{"formula": "CuIn4SbF20", "sg": "P-1", "xc": "HSE06+D3", "theoretical band gap [eV]": 3.23}
{"formula": "ScTaSi₂O₈", "sg": "I-4m2", "xc": "r²SCAN0", "theoretical least direct gap [eV]": 6.84, "theoretical band gap with spin-orbit coupling [eV]": 6.54, "density [g/cm³]": 5.57, "energy above competing phases [meV/atom]": 35}
{"formula": "YHf₂", "sg": "P6/mmm", "case": "(10-12) surface", "xc": "r²SCAN", "surface energy [J/m2]": 1.66}
{"formula": "Al2CS", "sg": "P-4m2", "xc": "r²SCAN", "shear modulus [GPa]": 75}
{"formula": "CuVO₂", "sg": "C2/m", "case": "(001) surface, on: cation", "xc": "r²SCAN+U", "remark": "with the H2O split", "adsorption energy of H2O on a metal or metalloid ion [eV]": -1.37, "adsorption energy of CO on a metal or metalloid ion less that of H2O [eV]": -0.30}
{"formula": "Y2MgGeO6", "sg": "P21/c", "case": "(010) surface", "xc": "r²SCAN", "semilocal ionisation energy [eV]": 7.05, "semilocal electron affinity [eV]": 1.34}
{"formula": "Sr3Ni2O6", "sg": "R-3c", "xc": "HSE06", "theoretical least direct gap [eV]": 2.97}
{"formula": "Mg₃C₄H₄Cl₆", "sg": "P-1", "xc": "r²SCAN+rVV10", "net moment [μB/atom]": 0.00}
{"formula": "anti-Ruddlesden–Popper Ca4As2O", "sg": "I4/mmm", "xc": "r²SCAN", "shear modulus [GPa]": 46, "Young's modulus [GPa]": 111}
{"formula": "palmierite-type Ba₃(PO₄)₂", "case": "O-site F (F_O)", "xc": "the study of a defect in HSE06 (on r²SCAN's structures)", "dopant donor level below the conduction-band bottom, by HSE06 [eV]": 2.22, "defect's acceptor level by HSE06, above the valence-band top [eV]": 4.78, "defect's deepest level by HSE06, from the nearer band edge [eV]": 2.22}
{"formula": "NaTa6W7Sb2", "sg": "P4/mmm", "xc": "r²SCAN", "energy of formation [eV/atom]": -0.12}
{"formula": "Hg₂CdBe₃Te₆", "sg": "I-42d", "xc": "r²SCAN+rVV10", "shear modulus [GPa]": 25, "Young's modulus [GPa]": 64}